First-principles data

DFT (LDA) gives polar o-ZrO₂ with 3.12% of the cations replaced by Be and 1.56% of the O sites left vacant as compensation ((111) thin film under 0% biaxial strain, one quasirandom Zr₃₁BeO₆₃ supercell) (remark: not checked against measurements) an average clamped static dielectric constant of 28.1, a through-thickness static dielectric constant at fixed strain of 34.4, an average high-frequency dielectric constant ε∞ of 5.40, an εa at fixed strain (static, long axis) of 22.4, an ε22^S (static) of 27.6 and an εcc(0) at fixed strain, c being the polar axis of 34.2.

DFT-PBEsol gives a superlattice of alternating rutile TiO₂ and SiO₂ layers in the (100) orientation (P2/m, 3:3 cation planes per period, zero-stress geometry, ideal rutile frame, monodomain, fixed strain, 0 K) (remark: the same calculation in r2SCAN+rVV10 missed its lab check; undoped rutile TiO2 comes out much too soft) an average static dielectric constant of 54.4, a total (electronic + ionic) out-of-plane dielectric constant of 23.9, an εs along a of 23.9, a static εr along b of 32.8 and a static k value in the c direction of 107.

DFT-PBEsol gives Al-doped monoclinic HfO₂ (P21/c) with Al on 18.8% of cation sites and charge-compensating vacancies on 4.69% of O sites (no applied stress, one SQS realization with cell contents Hf₂₆Al₆O₆₁) an average clamped static dielectric constant of 17.1, a lowest principal static dielectric constant at constant strain of 15.2, a middle eigenvalue of the static dielectric tensor at fixed strain of 17.5 and a largest principal static dielectric constant at fixed strain of 18.6.

DFT-PBEsol predicts that t-phase Hf₀.₅Zr₀.₅O₂ (space group P42/nmc) with 12.5 cation% Al and 12.5 cation% Ta (no applied stress, one SQS realization with cell contents Hf₁₂Zr₁₂Al₄Ta₄O₆₄) (remark: the same calculation in r2SCAN+rVV10 missed its lab check; the tetragonal cell is distorted, and is tetragonal only on average) has an average clamped static dielectric constant of 26.0, a lowest principal static dielectric constant at constant strain of 17.7, a middle eigenvalue of the static dielectric tensor at fixed strain of 26.0 and a largest principal static dielectric constant at fixed strain of 34.2.

DFT (LDA) predicts that P42/nmc tetragonal ZrO₂, Dy on 18.8% of cation sites, compensating O vacancies on 4.69% of O sites (no applied stress, one SQS realization with cell contents Zr₂₆Dy₆O₆₁) (remark: the same calculation in r2SCAN+rVV10 missed its lab check; the tetragonal cell is distorted, and is tetragonal only on average; nearer to cubic than to tetragonal) has an average clamped static dielectric constant of 31.0, a lowest principal static dielectric constant at constant strain of 28.8, a middle eigenvalue of the static dielectric tensor at fixed strain of 30.4 and a largest principal static dielectric constant at fixed strain of 34.0.

r2SCAN+rVV10 predicts that polar orthorhombic (Pca21) ZrO2 with Y on 6.25% of the cation sites and compensating vacancies on 1.56% of the O sites, with the dopants filling adjacent cation planes in turn, normal to the polar phase's b axis (stress-free, Zr30Y2O63 cell) has an average clamped static dielectric constant of 25.8, an average high-frequency dielectric constant ε∞ of 4.97, an εa at fixed strain (static, long axis) of 21.3, an ε22^S (static) of 26.5 and an εcc(0) at fixed strain, c being the polar axis of 29.5.

DFT-PBEsol predicts that Al-doped monoclinic HfO₂ (P21/c) with Al on 6.25% of cation sites and charge-compensating vacancies on 1.56% of O sites (epitaxial constraint: polar phase (111), biaxial strain 0%, orientation of lowest energy for this phase, 1 SQS, Hf₃₀Al₂O₆₃) (remark: not checked against measurements; the monoclinic phase is strongly distorted) has an average clamped static dielectric constant of 26.1, a low-frequency clamped dielectric constant normal to the film, long axis at about 55° and twofold axis at about 55° to the normal, normal within its acute angle of 21.9, an average high-frequency dielectric constant ε∞ of 4.84, a lowest principal static dielectric constant at constant strain of 16.2, a middle eigenvalue of the static dielectric tensor at fixed strain of 24.3 and a largest principal static dielectric constant at fixed strain of 37.6.

DFT-HSE06 gives polar orthorhombic (Pca21) HfO2 with Fe on 18.8% of the cation sites and compensating vacancies on 4.69% of the O sites (stress-free, one quasi-random Hf26Fe6O61 cell) an average clamped static dielectric constant of 23.0, an εa at fixed strain (static, long axis) of 19.2, an ε22^S (static) of 23.6 and an εcc(0) at fixed strain, c being the polar axis of 26.2.